DFT results

Q: What does PBEsol give for AlCu5Ni6(001) [#71] (5.3 Å film)?
A: The specific surface energy is 2.29 J m-2.